DFT results

## Bi1 La1 Li1 Na1 Se4 [Pm], (2+2) SL
CAM-B3LYP results
calculated E_g: 4.49 eV

## TiNbCoNiCu2 [P-3m1], 2 + 2 superlattice
MACE-MPA-0 (machine-learned potential) results
atomic volume: 13.2 Å^3/atom

## TaTiSi2 [Pmc21], 2 + 2 superlattice
HSE06 hybrid DFT results
average DOS within approximately ±0.4 eV of the Fermi level: 0.392 states/eV per atom

## CsScCdS3 [Cmcm]
DFT (PBEsol) results
atomic volume: 25.8 Å^3/atom

## Co2 Mn2 Ti1 Zr1 [Imm2], (1+1) SL
LDA (VWN) results
magnetic moment per atom: 0.19 μ_B/atom

## Br1 Ce1 Cs1 I5 K1 [Cm], (1+1) SL
DFT (PBEsol) results
atomic volume: 43.1 Å^3/atom

## Co1 In1 Mg1 Ni1 [F-43m]
OFR2 results
magnetic moment per atom: 0.23 μ_B/atom

## V5Cr [Cmmm]
r2SCAN meta-GGA results
b: 12.82 Å
lattice constant c: 2.961 Å
calculated density: 6.572 g cm⁻³
avg. NN distance r_NN: 2.524 Å
mean bond length at the V site for 8-fold coordination: 2.570 Å

## Pb1 Sn1 Ti6 [F4132], (2+2) SL
r2SCAN meta-GGA results
average DOS within approximately ±0.4 eV of the Fermi level: 1.312 states/eV per atom

## Ca1 F4 Sr1 [P4/mmm], (1+1) SL
HSE06 hybrid DFT results
calculated density: 3.764 g cm⁻³
avg. NN distance r_NN: 2.419 Å
unit-cell parameter a: 3.982 Å
lattice constant c: 5.666 Å
mean bond length at the Ca site for 8-fold coordination: 2.406 Å
mean bond length at the Sr site for 8-fold coordination: 2.482 Å

## Mn1 N1 Ni1 [P21212], (2+2) SL
r2SCAN meta-GGA results
magnetic moment per atom: 0.68 μ_B/atom

## Co4 Fe1 [I4/m]
r2SCAN meta-GGA results
average DOS within approximately ±0.4 eV of the Fermi level: 0.722 states/eV per atom
spin polarization near E_F: -65.76 %
maximum atom-resolved spin moment: 2.785 Bohr magnetons